BLYP gives Ti$_2$Ta$_2$Mn [Fmmm] a mean density of states in a window of roughly ±0.4 eV centred on E$_F$ of 1.022 states/eV per atom.

optB86b-vdW predicts that Mg4La2ZnHg3 [Amm2] has a mean density of states in a window of roughly ±0.4 eV centred on E$_F$ of 0.728 states/eV per atom.

MS1 gives MnTe$_5$ [P2/m] a mean density of states in a window of roughly ±0.4 eV centred on E$_F$ of 0.294 states/eV per atom and a maximum atom-resolved spin moment of 4.063 Bohr magnetons.

PBEsol predicts that Mn$_2$RuC$_6$P$_6$ [P$\bar{3}$1m] (remark: not the ground state) has a mean density of states in a window of roughly ±0.4 eV centred on E$_F$ of 0.333 states/eV per atom, a spin polarization near E$_F$ of -14.51 %, a G$_{VRH}$ of 5.65 GPa, an E$_{VRH}$ of 15.40 GPa, an elastic modulus C$_{11}$ of 40.16 GPa and an elastic modulus C$_{12}$ of 25.17 GPa.